Calculations on Co4AlP3 (space group Pmc21) with r²SCAN yield a formation energy of -0.52 eV atom⁻¹. With r²SCAN, we obtain for Li2BaF4 (space group P4/nbm) a formation energy of -3.50 eV atom⁻¹. As measured, MgSeO3 (phase not stated) has a formation enthalpy of -900.34 kJ/mol (298.15 K, solution calorimetry). Calculations on MgSeO3 (space group Pnma) with GGA-PBE yield a formation energy of -1.60 eV atom⁻¹. With GGA-PBE, we obtain for ZrCo3B2 (space group R-3m) a formation energy of -0.58 eV atom⁻¹. With r²SCAN, we obtain for V2WB2P2 (space group P63/mmc) a formation energy of -0.72 eV atom⁻¹. With r²SCAN, we obtain for Y4RhGa12 (space group Im-3m) a formation energy of -0.66 eV atom⁻¹. With HSEsol, we obtain for Na2ZnSiTe4 (space group I-42m) a formation energy of -0.60 eV atom⁻¹. Calculations on Sc2CdGa (space group Fm-3m) with r²SCAN yield a formation energy of -0.48 eV atom⁻¹. Calculations on UAu2Ga2 (space group I4/mmm) with GGA-PBE yield a formation energy of -0.21 eV atom⁻¹. Calculations on Mn5Co3Si2 (space group I41md) with r²SCAN+rVV10 yield a formation energy of -0.34 eV atom⁻¹. With r²SCAN, we obtain for W7Al2 (space group P-3m1) a formation energy of 0.05 eV atom⁻¹. Calculations on LiCuTa2O6 (space group R3) with r²SCAN yield a formation energy of -2.59 eV atom⁻¹. Measurements on SrS (Fm-3m) find a formation enthalpy of -472.4 kJ/mol (298 K). With GGA-PBE, we obtain for rock-salt SrS (space group Fm-3m) a formation energy of -2.17 eV atom⁻¹. With r²SCAN+U, we obtain for LiGeSbO4 (space group P1) a formation energy of -1.86 eV atom⁻¹. Calculations on Rb2ThSi3O9 (space group P63/m) with r²SCAN yield a formation energy of -3.12 eV atom⁻¹. With r²SCAN, we obtain for VFeB2 (space group Amm2) a formation energy of -0.56 eV atom⁻¹.